First-principles data

formula & space group & system & functional & remark & result \\
\hline
NbW & Cmmm & - & RPBE & - & DFT (RPBE) adsorption energy for H* -0.85 eV \\
(041)-oriented Mg2Au5Ga surface & Pbam & - & RPBE & - & DFT (RPBE) adsorption energy for H* 0.309 eV; CO adsorption energy using the revised PBE functional of Hammer, Hansen and Nørskov -0.27 eV; relative adsorption energy E_ad(H) − E_ad(CO) at the RPBE level 0.58 eV \\
(11-20)-oriented WFe2 surface & P6_3/mmc & - & RPBE & - & DFT (RPBE) adsorption energy for H* -0.564 eV \\
(001)-oriented Ni3ZnSi2 surface & P1 & - & RPBE & - & DFT (RPBE) adsorption energy for H* -0.14 eV; DFT (RPBE) adsorption energy for O* 0.08 eV; difference in energy of adsorption (H minus O) at the GGA-RPBE level -0.21 eV \\
(001)-oriented RbNi3As2 surface & C2/m & - & RPBE & relaxed again to a volume 9% larger than its try's & DFT (RPBE) adsorption energy for H* 0.25 eV; DFT (RPBE) adsorption energy for S* -0.71 eV; difference in energy of adsorption (H minus S) at the GGA-RPBE level 0.96 eV \\
PrYMg6 & R-3m & (01-18) surface & RPBE & - & DFT (RPBE) adsorption energy for H* -0.47 eV \\
(0001)-oriented Ti4GeN2 surface & P6_3/mmc & slab: large & RPBE & - & DFT (RPBE) adsorption energy for H* -1.167 eV \\
MnP-type PtGe & Pnma & (011) surface & RPBE & - & DFT (RPBE) adsorption energy for H* -0.03 eV; DFT (RPBE) adsorption energy for S* 0.025 eV; difference in energy of adsorption (H minus S) at the GGA-RPBE level -0.05 eV \\